First-principles data

Q: What does harmonic transition-state theory on r2SCAN+rVV10//rev-vdW-DF2 give for the reaction MoCp(CO)2(NO)* → Mo(cyclo[CCHCHCHCH])(CO)2(NO)* + H* on Mo(110) precovered with 11.4 O per nm² (supercell area of 1.75 nm²) (remark: the same calculation in rev-vdW-DF2 missed its lab check on clean surfaces' barriers; the layer rearranges into a higher form than its reference, and a lower one may exist; the layer has a lower arrangement that the search missed; may be too fast, as any rise to the separated fragments isn't counted)?
A: The log10 of the forward rate constant in s⁻¹ (200 °C) is -1.1, the log10 of the forward rate constant in s⁻¹ (300 °C) is 1.4 and the log10 of the forward rate constant in s⁻¹ (400 °C) is 3.2.